* Fe4Co in P-3m1, no. 164: MACE-MPA-0 (machine-learned potential) V/N 11.6 Å3/atom